First-principles data

With DFT-r2SCAN, we obtain for an O atom (bonded to 1 In and 2 Zn at 1.86 to 2.05 Å) in reduced-density amorphous InGaZnO₄ (ρ = 4.75 g cm⁻³) (sample 1, generated by quenching, no defect introduced) (remark: such values missed their lab check; a learned potential made the glass) a quadrupole coupling C_Q of ¹⁷O of 4.23 MHz and a field-gradient asymmetry η of 0.89.